First-principles data

Q: What does r²SCAN give for monoclinic La3CoAg (space group C2/m, #12)?
A: The ⟨V_Bader⟩(La) is 27.8 Å3, the ⟨V_Bader⟩(Co) is 23.8 Å3 and the ⟨V_Bader⟩(Ag) is 33.3 Å3.

Task: estimate the r²SCAN result for Y3Ni3Cu (space group Cmcm).
Answer: ρλ along the worst axis 44.0 ×10⁻¹⁶ Ω m²

Task: estimate the r2SCAN+rVV10 result for cubic K3PoF (space group Pm-3m, #221).
Answer: electron occupation of the 3p subshell per potassium atom 6.0, occupied K 3p band center relative to the valence band maximum -13.76 eV, electron occupation of the 6p subshell per polonium atom 5.3, occupied Po 6p band center relative to the valence band maximum -0.57 eV, electron occupation of the 2p subshell per fluorine atom 5.8 and occupied F 2p band center relative to the valence band maximum -4.24 eV

Q: What does r²SCAN give for Sc2Mo3Ge4 (space group Pnma)?
A: The ρλ along the worst axis is 97.3 ×10⁻¹⁶ Ω m².

Task: estimate the r2SCAN+U+rVV10 result for monoclinic MoS2Br12 (space group C2/m, #12).
Answer: hole effective mass perpendicular to the bc plane 1.4 m0, effective hole mass parallel to b 2.2 m0 and mh* (∥ c) 3.8 m0

Task: estimate the r²SCAN result for tetragonal Pd5Cu4Ga (space group P4/mmm, #123).
Answer: shear modulus 51.0 GPa, modulus of elasticity 139 GPa, Poisson ratio 0.37, crystallographic density Dx 10.6 g cm⁻³, bulk modulus of elasticity 173 GPa and universal anisotropy index A^U 4.5

Task: estimate the r²SCAN result for trigonal BaBi2O6 (space group P-31m, #162).
Answer: Pugh's ratio B/G 2.41, longitudinal wave speed cL 4.17 km/s, shear sound velocity 2.16 km/s, Debye sound velocity vD 2.41 km/s, Debye characteristic temperature 277 K and minimum lattice contribution to the thermal conductivity 0.70 W/(m K)

Task: estimate the r²SCAN result for rhombohedral Ba2Mg15Ag2 (space group R-3m, #166).
Answer: interband ε2 at 0.5 eV 113, interband ε2 at 0.75 eV 65, interband ε2 at 1 eV 39, interband ε2 at 1.25 eV 27, interband ε2 at 1.5 eV 27 and interband ε2 at 2 eV 16

Q: What does r2SCAN+U+rVV10 give for Rb3K3CrBr8 (space group C2/m)?
A: The electron occupation of the 4p subshell per bromine atom is 5.7 and the occupied Br 4p band center relative to the valence band maximum is -2.50 eV.

Task: estimate the r²SCAN result for orthorhombic Ba3Zn9Al2 (space group Immm, #71) (remark: metallic, and in good metals electrons carry most of the heat).
Answer: Pugh's ratio B/G 2.15, longitudinal wave speed cL 3.39 km/s, shear sound velocity 1.81 km/s, Debye sound velocity vD 2.03 km/s, Debye characteristic temperature 212 K and minimum lattice contribution to the thermal conductivity 0.48 W/(m K)

Task: estimate the r²SCAN result for Gd(SO4)Cl (space group P21/c).
Answer: max. atomic-sphere spin moment ms 6.87 μB, average spin splitting within 1 eV below the valence band maximum 0.004 eV, average spin splitting in the lowest 1 eV of unoccupied states 0.001 eV and energy of the most stable non-altermagnetic spin configuration with respect to the most stable altermagnetic one 0.0 meV per magnetic atom

Task: estimate the r2SCAN shifted to the HSE06 gap result for K2SrNp2O7 (space group I4/mmm).
Answer: long-wavelength index of refraction 1.93, high-frequency dielectric constant 3.73, refractive index at 589 nm 1.99, long-wavelength birefringence 0.013, Δn(589 nm) 0.021 and absorption threshold for vertical transitions at α = 1 μm⁻¹ 3.09 eV

Task: estimate the r²SCAN result for FeCoRhGa (space group F-43m).
Answer: electron occupation of the 3d subshell per iron atom 6.5, DOS-weighted average of E − EF over occupied Fe 3d states -3.67 eV, electron occupation of the 3d subshell per cobalt atom 7.8, DOS-weighted average of E − EF over occupied Co 3d states -2.31 eV, electron occupation of the 4d subshell per rhodium atom 8.4 and DOS-weighted average of E − EF over occupied Rh 4d states -3.23 eV

Task: estimate the r²SCAN result for hexagonal Ti5ZnBi3 (space group P63/mcm, #193).
Answer: reflectivity for light of wavelength 450 nm 41 %, reflectivity for light of wavelength 550 nm 48 %, reflectivity for light of wavelength 633 nm 49 % and reflectivity for light of wavelength 650 nm 49 %

Q: What does r²SCAN give for O3-sodium titanium disulfide (space group R-3m, #166)?
A: The reflectivity for light of wavelength 450 nm is 24 %, the reflectivity for light of wavelength 550 nm is 20 %, the reflectivity for light of wavelength 633 nm is 17 % and the reflectivity for light of wavelength 650 nm is 16 %.

Task: estimate the r²SCAN result for ZrTa2Ga2 (space group P4/mbm).
Answer: Ga–Ga nearest-neighbor distance 2.48 angstrom, NN Ta–Ga separation 2.67 angstrom and NN Zr–Ga separation 2.80 angstrom

Q: What does r2SCAN+rVV10 give for TlHgSbS3 (space group P21/m)?
A: The DOS effective mass md* of the conduction band is 0.80 m0, the effective conduction band density of states (300 K) is 1.8e+19 cm⁻³, the gap to the next-higher conduction band is 0.41 eV, the effective mass (holes) is 0.68 m0, the mh* (DOS) is 0.71 m0 and the hole effective density of states (Nv) at 300 K is 1.5e+19 cm⁻³.

Task: estimate the r²SCAN result for monoclinic MgIn3Ga2 (space group C2/m, #12).
Answer: zz component of the Mg electric-field-gradient tensor in its principal axis system -0.54 ×10²¹ V/m², (Vxx − Vyy)/Vzz at the Mg site 0.96, unsigned quadrupole coupling constant (QCC) of Mg 2.62 MHz and maximum magnesium nuclear quadrupole resonance (NQR) frequency 0.697 MHz

Task: estimate the r²SCAN result for Cr2FeC2 (space group Cmcm).
Answer: plasma frequency ωp 2.50 eV, rms electron group velocity at EF 1.88 ×10⁵ m/s, figure of merit ρ0λ 16.4 ×10⁻¹⁶ Ω m², min. plasma freq. 1.94 eV, max. plasma freq. 2.76 eV and product of resistivity and electron mean free path along the most favourable axis 13.1 ×10⁻¹⁶ Ω m²

Q: What does r²SCAN give for trigonal Ni2Cu (space group P-3m1, #164)?
A: The formation energy is 0.04 eV atom⁻¹.

Q: What does r2SCAN+rVV10 give for monoclinic C6H4AgNO2 (space group P21/c, #14)?
A: The effective mass of holes in a direction inclined at 5° to [10−1] is 2.5 m0, the effective mass of holes in a direction inclined at 6° to [101] is 3.6 m0 and the effective hole mass parallel to b is 13 m0.

Task: estimate the r²SCAN result for triclinic Ti5VS10 (space group P-1, #2).
Answer: electron occupation of the 3d subshell per titanium atom 2.7, DOS-weighted average of E − EF over occupied Ti 3d states -3.43 eV, electron occupation of the 3d subshell per vanadium atom 3.8, DOS-weighted average of E − EF over occupied V 3d states -1.93 eV, electron occupation of the 3p subshell per sulfur atom 4.6 and DOS-weighted average of E − EF over occupied S 3p states -3.71 eV

Q: What does r²SCAN give for Rb2TaPd3S6 (space group Fmmm)?
A: The cell volume per atom is 24.2 Å³ per atom.

Q: What does r2SCAN+rVV10 give for triclinic C14H16S4 (space group P-1, #2)?
A: The average C Bader charge is -0.08 e, the average H Bader charge is 0.01 e and the average S Bader charge is 0.25 e.